Computed values

W₂S₃Te (#31)
functional: DFT-LDA
hole effective mass mh* harmonically averaged over directions: 0.810 m_e

Ga₆PN₅ (#157)
functional: r2SCAN meta-GGA
hole effective mass mh* harmonically averaged over directions: 0.435 m_e
arithmetic mean of the Voigt and Reuss shear moduli: 97.82 GPa
Young's modulus E in the Hill approximation: 245.7 GPa
highest phonon frequency at q = 0 for the cell used in the calculation: 660.7 1/cm
alloy formation enthalpy from the P63mc parent compounds GaN and GaP: 116.7 meV atom⁻¹
Voigt-Reuss-Hill Poisson ratio ν_VRH: 0.256

Al₂Ga₄Se₃S₃ (#8)
functional: PBE+D3(BJ)
hole effective mass mh* harmonically averaged over directions: 0.394 m_e

Si₅GeN₈ (#82)
functional: revTPSS
remark: doubtful
hole effective mass mh* harmonically averaged over directions: 1.360 m_e

Sn₃S₂Se₄ (#12), 2D sheet, layer count 1
functional: r2SCAN+D3(BJ)
hole effective mass mh* harmonically averaged over directions: 0.404 m_e

SnPtS2Se2 (Pm), sheet, 2 layers
functional: DFT-LDA
hole effective mass mh* harmonically averaged over directions: 0.468 m_e

ScInN₂ (#123)
functional: DFT (PBE)
remark: doubtful
hole effective mass mh* harmonically averaged over directions: 0.512 m_e

ScAlIn₂O₆ (#8)
functional: SCAN
hole effective mass mh* harmonically averaged over directions: 3.199 m_e

HfMoO₅ (#8)
functional: DFT (PBEsol)
hole effective mass mh* harmonically averaged over directions: 4.044 m_e

CaMg₂WO₆ (#14)
functional: r2SCAN meta-GGA
remark: doubtful
hole effective mass mh* harmonically averaged over directions: 2.604 m_e

In₂AlGaSe₂Te₂ (#6), 2D sheet, 2-layer
functional: PBE+D3(BJ)
remark: doubtful
hole effective mass mh* harmonically averaged over directions: 1.675 m_e

SnSiGe₂O₈ (#2)
functional: RPBE
remark: doubtful
hole effective mass mh* harmonically averaged over directions: 2.960 m_e